Simulation summary

[RPBE on rescaled r²SCAN geometries] cubic W in Im3̄m, free-standing [100] NW (diameter 1.27 nm), 25 atoms per repeat, 300 K, current along the wire (remark: not checked against measurements): ballistic conductance for a Fermi level shift of -0.2 eV = 19.1 G₀, ballistic conductance for a Fermi level shift of -0.1 eV = 21.2 G₀, ballistic conductance for a Fermi level shift of +0.1 eV = 15.0 G₀, ballistic conductance for a Fermi level shift of +0.2 eV = 16.9 G₀
[HISS] H interstitial at Si₃N₄/polar GaN interfaces, 0.2 Å into the amorphous Si3N4 from interface 2, the N face, (000-1), of GaN against Si3N4, bonded to 1 N at charge +1, bonded to 1 N at charge -1, Fermi level at the VBM of GaN, against H2 molecules (remark: one site in one model; not checked against measurements): E_f (q = +1) = -3.72 eV
[PBE0-D3(BJ)//ωB97X-D3(BJ)] gaseous GaMe3(PH3), name: trimethyl(phosphine)gallium (remark: not checked against measurements; the ion is at best metastable; a dipole-bound anion wouldn't show in this basis): EA_ad = -0.11 eV
[PBEsol on r²SCAN geometries] Si₃N₄, lattice N atom given an initial recoil energy, β-Si3N4 structure, on a threefold axis, bonded to 3 Si, 182-atom cell at 0 K, kicked about 3° off [11-20], 22° from pointing at a bonded neighbour, on a line that passes 0.2 Å from the N atom 4.8 Å ahead, one trajectory after a recoil of 32.6 eV (remark: not checked against measurements): highest potential energy of any trajectory frame, referenced to the ideal crystal = 23.80 eV
[a collision-limit estimate on CCSD(T)//PBE0-D3(BJ)] the gas-phase reaction SnMe3(OtBu) → SnMe3 + OtBu (remark: not checked against measurements): log10 k_∞ (s⁻¹), upper bound, 200 °C = -20.4, log10 k_∞ (s⁻¹), upper bound, 300 °C = -13.4, log10 k_∞ (s⁻¹), upper bound, 400 °C = -8.6
[LAK on r²SCAN geometries] amorphous InGaZnO4 of low density (5.24 g/cm³), O atom (bonded to 2 Ga and 1 Zn; 2.84 Å from the defect) at interstitial H (charge -1; as a hydroxyl; nearest metals Zn at 2.6 Å, In at 2.7 Å, In at 2.7 Å, Ga at 3.0 Å and Ga at 3.3 Å) (remark: such values missed their lab check; a learned potential made the glass; metals trap two of the electrons, and in HSE06 such forms are almost never as stable as charge +1; includes a lasting rearrangement of the glass): ¹⁷O QCC (C_Q) = 4.83 MHz
[LC-ωPBE-D3(BJ)/SMD//B3LYP-D4] Si-O bond-breaking step in the aqueous etch of Si(CH₃)(OH)₂-OSiH₃ (low-k organosilicate glass cluster model) by two HF, 3 further explicit waters, etchant at 1 mol/L, its parts already together, associative path (remark: this method missed its lab check): Gibbs free energy of the reactant complex relative to the separated reactants at 25 °C = 27.0 kJ mol⁻¹, G(TS1) − G(separated reactants) for Si–F formation at 25 °C = 70.8 kJ mol⁻¹, free energy of intermediate 1 (adduct) at 25 °C with respect to the separated reactants = 58.3 kJ mol⁻¹, ΔG‡ of TS2 (3 H transfers) measured from the separated reactants at 25 °C = 60.8 kJ mol⁻¹, free energy of intermediate 2 (an adduct) with respect to the isolated reactants at 25 °C = 50.8 kJ mol⁻¹, relative Gibbs energy of the post-reaction complex (25 °C, separated reactants as zero) = 18.6 kJ mol⁻¹
[PBEsol (partly with r²SCAN force constants) + T-matrix and Boltzmann transport] wurtzite AlN in P6₃mc, Fe_Al, charge +1, 4 unpaired electrons, no free-carrier scattering, averaged over directions (remark: the same calculation in r2SCAN missed its lab check on dopants that give free carriers; the defect's scattering is probably a little low; leaves out scattering by the defect's spin or reorientation; the force constants are rough; sensitive to a small gap between the defect's levels): number density of defects degrading the 300 K lattice thermal conductivity by 10% = 4e+18 cm⁻³, number density of defects degrading the 300 K lattice thermal conductivity by 50% = 5.6e+19 cm⁻³
[r²SCAN+rVV10] polar orthorhombic (Pca21) HfO2, clamped to the polar phase's (011) plane at -1% biaxial strain, in its own lowest orientation: mean atomic charge of Hf from Bader analysis = 2.73 e, mean atomic charge of O from Bader analysis = -1.36 e
[r²SCAN] Rh in Fm-3m, in uniaxial strain normal to (100), lateral lattice held (remark: run without spin, though a magnetic state lies lower at the highest stress; past the first instability in r2SCAN): interatomic distance for the most elongated Rh–Rh neighbor pair under 12% tensile strain = 2.853 Å, interatomic distance for the most elongated Rh–Rh neighbor pair under 15% tensile strain = 2.896 Å, interatomic distance for the most elongated Rh–Rh neighbor pair under 18% tensile strain = 2.939 Å, interatomic distance for the most elongated Rh–Rh neighbor pair under 21% tensile strain = 2.983 Å, interatomic distance for the most elongated Rh–Rh neighbor pair under 24% tensile strain = 3.027 Å, interatomic distance for the most elongated Rh–Rh neighbor pair under 27% tensile strain = 3.071 Å
[PBEsol + SOC + Landauer transport] C impurity in a Σ7 [1̄11](321) symmetric tilt boundary of FCC Ir, interstitial, 3.62 solute atoms per nm² (remark: the same calculation in r2SCAN missed its lab check on pure metals' clean boundaries; the functionals differ widely on the added resistance; may not be converged): solute contribution to the specific grain boundary resistance = -0.042 fΩ m², RA product = 0.701 fΩ m², ⟨R⟩, average electron reflection probability = 57.3 %, G/A (Landauer) = 0.8163 ×10¹⁵ S/m²
[HSE06] amorphous Al₂O₃/amorphous SiO₂ heterostructure, O atom (bonded to 1 H at 0.97 Å and 2 Al at 1.86 Å; bonded to the added H; 3.1 Å into the amorphous Al2O3 from the interface) at interstitial H (charge +1; 4.0 Å into the amorphous Al2O3 from the interface) in a stack (remark: one small model of the interface): ground-state IAO charge of O = -0.77 e
[r²SCAN+rVV10//rev-vdW-DF2] the reaction Ru(cyclo[CCHCHCHCHCH])(chd)* → Ru(chd)* + cyclo[CCHCHCHCHCH]* on Ru(10-11), chd: 1,3-cyclohexadiene (remark: this method puts whole depositions too far uphill): reaction energy for separately adsorbed reactants and products = -0.26 eV
[r²SCAN+rVV10] pseudomorphic Os on Fe(100): equi-biaxial in-plane strain referenced to volume-matched fcc (100) (positive = tensile) = 5.7 %
[PBEsol + defect scattering theory] trigonal Cu-Al compound Cu₂Al₃ in P3̄m1, Oᵢ (remark: not checked against measurements): isotropic average of the dilute-limit defect resistivity per at.% = 17.8 μΩ cm per at.%
[PBEsol ΔSCF on r²SCAN+rVV10 geometries] pristine MgO (100) facet, N atom (bonded to 3 H, and to Mg of the surface) of intact adsorbed NH3, coverage 0.71 per nm² (remark: not checked against measurements): N 1s XPS peak shift in binding energy, referenced to N with 3 bonded H neighbours in NH₃ vapour = -0.30 eV
[PBEsol on HSE06 geometries] diamond cubic Si in Fd-3m, interstitial Nb, charge +2, spin 3/2, about Td symmetry, nucleus: Si with 4 Si at 2.36 Å, 9.73 Å from the atom with the most spin, mean of 12 alike (remark: sensitive to the k-mesh): atomic spin population (Voronoi partitioning) = 0.007 electrons
[transition-state theory on ωB97M-V//PBE0-D3(BJ)] gas-phase reaction Ga(tBu)3 + HF → Ga(tBu)2F + isobutane (remark: not checked against measurements; the barrier from the reactants' complex may be much higher): log10(k′/s⁻¹), with k′ the pseudo-first-order rate constant at 100 Pa co-reactant and 200 °C = 1.7, log10(k′/s⁻¹), with k′ the pseudo-first-order rate constant at 100 Pa co-reactant and 300 °C = 1.9, log10(k′/s⁻¹), with k′ the pseudo-first-order rate constant at 100 Pa co-reactant and 400 °C = 2.0
[scalar-relativistic PBE0] K + Co system (two neutral atoms in free space), lowest electronic state found, head-on collision, by centre-of-mass energy (remark: not checked against measurements): turning-point distance for a collision energy of 1000 eV = 0.4968 Å, turning-point distance for a collision energy of 3000 eV = 0.3316 Å
[B2GP-PLYP-D3(BJ)//ωB97X-D3(BJ)] the gas-phase ion-pair formation e⁻ + SeCl2 → SeCl⁺ + Cl⁻ + e⁻ (remark: not checked against measurements): 0 K thermochemical limit for the reaction = 8.16 eV
[ωB97M-V/SMD//B3LYP-D4] Si–O bond-breaking step in the wet etching of SiO₂ (modeled by the Si(OH)₂F-OSi(OH)₃ cluster) by aqueous HF with HCl, 3 further explicit waters, etchant at 1 mol/L, its parts already together, associative path (remark: this method missed its lab check): Gibbs free energy of the reactant complex relative to the separated reactants at 25 °C = 14.3 kJ mol⁻¹, relative Gibbs energy of TS1 (Si-F bond forming and H transfer, 25 °C, separated reactants taken as zero) = 37.4 kJ mol⁻¹, free energy of intermediate 1 (adduct) at 25 °C with respect to the separated reactants = 23.3 kJ mol⁻¹, free energy of intermediate 2 (an adduct) with respect to the isolated reactants at 25 °C = 20.7 kJ mol⁻¹, relative Gibbs energy of TS3 (Si-O scission, 25 °C, separated reactants = 0) = 29.8 kJ mol⁻¹, relative Gibbs energy of the post-reaction complex (25 °C, separated reactants as zero) = 6.5 kJ mol⁻¹
[RPBE ΔSCF on r²SCAN+rVV10 geometries] bare Ti(0001), surface Ti atom (bonded to 12 Ti; 2.2 Å below the surface's top heavy atom; one of 16 alike) (remark: its lab check passed, but had no case like this): Fermi-referenced Ti 2p3/2 XPS binding energy calibrated to a single measured peak = 453.69 eV, XPS chemical shift of Ti 2p3/2 from the substrate component = -0.05 eV
[HSE06 + transition-state theory with a kT/h prefactor] O_3≡Si• defect near the SiO₂/Si(001) interface (model 2), 2.6 Å into the amorphous SiO2 from interface 1, total charge 0, reaction: Si-H + H′2 → Si-H′ + HH′ (remark: one path at one site in one model; this method missed its lab check): log10 k_f (k_f in s⁻¹, ZPE-corrected) at 125 °C = -23.2, log10 k_f (k_f in s⁻¹, ZPE-corrected) at 400 °C = -8.2, log10 of the backward rate constant in s⁻¹, including ZPE correction, at 125 °C = -22.3, log10 of the backward rate constant in s⁻¹, including ZPE correction, at 400 °C = -7.7
[ωB97M(2)//PBE0-D3(BJ)] gas-phase reaction MoO2(tBu-amd)2 → MoO2(tBu-amd) + tBu-amd, tBu-amd: N,N'-di-tert-butylacetamidinato (remark: not checked against measurements): bond dissociation enthalpy at 298 K = 279.2 kJ mol⁻¹